Computed values

Within DFT-PBEsol, Ge3Se2Sn2Te3 [Cm] (+3% isotropic strain within the (001) plane) is found to have an a of 22.63 Å, a lattice parameter b of 4.304 Å, a length of lattice vector c of 6.043 Å, a theoretical density of 5.927 g/cm3, a nearest-neighbor distance averaged over all atoms of 2.770 Å and a shortest bond length from Sn to its first coordination sphere of 2.798 Å.